compound	space group	system	method	remark	result
Ti7RuAl24	P4/mmm	dilute Ru solute	DFT-r2SCAN	-	dopant heat of solution ΔH_sol -1.71 eV; dopant solution enthalpy ΔH_sol at the solid solubility limit 0.69 eV; change in supercell volume induced by a single dopant atom -7.1 Å3
CsEuAsS3 (11-1) surface	P21/c	-	r2SCAN+rVV10	-	surface energy 0.40 J m-2
chalcopyrite InGaP2	-	-	DFT-r2SCAN	-	mass density 4.48 g cm⁻³; formation energy with respect to competing phases 12 meV/atom; atomization energy per atom 3.44 eV per atom
CuInGeS4 (121) surface	I-4	-	DFT-r2SCAN	may be polar	surface energy 0.47 J m-2
Y3Pd	Pnma	-	r2SCAN+rVV10	-	volume 27.9 A^3/atom
TiSnO4	P-421m	-	DFT-r2SCAN	-	mass density 5.67 g cm⁻³; formation energy with respect to competing phases 43 meV/atom; atomization energy per atom 5.75 eV per atom
GaGe	F-43m	-	DFT-r2SCAN	-	volume 23.3 A^3/atom
RbSeS4	P-1	-	r2SCAN+rVV10	-	mass density 2.90 g cm⁻³; formation energy with respect to competing phases 53 meV/atom; atomization energy per atom 3.00 eV per atom
Sm2Rh3Zn (21-31) surface	R-3m	-	DFT-r2SCAN	-	vacuum work function 3.35 eV
CaIrSn	Pnma	(101) surface	the study of adsorption in HSE06+D4 (starting from r2SCAN's structures)	-	O* adsorption energy ΔE_ads (hybrid DFT, HSE06+D4) -0.52 eV; C* adsorption energy ΔE_ads (hybrid DFT, HSE06+D4) 1.41 eV; E_ads(C) − E_ads(O) (HSE06+D4) 1.93 eV
NiSn(BO3)2	R-3	-	r2SCAN+U+rVV10	the magnetic order is undecided	magnetic moment per atom 0.20 μ_B/atom
dicobalt silicate (100) surface	Imma	-	DFT-r2SCAN	-	surface energy 1.30 J m-2
BaZn3ScGaO7	P63mc	-	DFT-HSE06	-	calculated minimum direct band gap 4.15 eV
Cu2CdSnTe3S (010) surface	Cm	-	the study of adsorption in HSE06+D4 (starting from r2SCAN+rVV10's structures)	at this coverage	HSE06-D4 adsorption energy of CH3 1.80 eV
Zn2Sn2SbP3	C2	copper interstitial (Cu_i)	the study of a defect (r2SCAN+rVV10, against HSE06's band edges)	-	defect formation energy E_f (E_F at midgap, most favorable chemical potentials) 1.25 eV; ΔE_f of the interstitial (E_F at mid-gap, μ of the pure element) 1.25 eV
Rb3Na	P63/mmc	-	r2SCAN+rVV10	-	volume 74.6 A^3/atom